Simulation summary

RPBE//r²SCAN+rVV10 predicts that the removal of one surface atom as SiCl2(g) on Si(110) bearing one H per top Si atom, following adsorption of 4.8 HCl per nm² (1.25 nm² cell) (remark: not checked against measurements; a rebuilt layer, which a real surface needn't reach; an upper bound) has a lowest removal energy found among the sites, with any ligands supplied by the surface of 0.68 eV.